| Formula | Case | Theory | Remark | Result |
|---|---|---|---|---|
| 3-hexyne adsorbed on bare Cu2O(111) | coverage 0.81 per nm², intact | r2SCAN+rVV10 | the surface is metastable, as it has a lower form; a bond of the surface opens | net Bader charge on the adsorbate 0.23 e; vacuum level shift on adsorption -0.59 eV |
| SiH2I adsorbed on Si-terminated C54-TiSi2(111) | - | rev-vdW-DF2 | - | net Bader charge on the adsorbate -0.33 e; work function change on adsorption (one adsorbate per 1.36 nm²) 0.23 eV; highest harmonic wavenumber of the adsorbate 2086 cm-1 |